Computed values

When gaseous Zr(SiMe3)(OMe)3⁺ (doublet, cation of: trimethoxo(trimethylsilyl)zirconium) is calculated with ωB97X-D3(BJ), the r(Zr-Si) is 2.903 Å, the Zr–O interatomic distance (central atom to ligand) is 1.895 Å, the angle between two Zr–O bonds is 116 °, the smallest angle subtended at zirconium by its oxygen and silicon neighbours is 99 ° and the ∠(O–Zr–Si)_max is 104 °.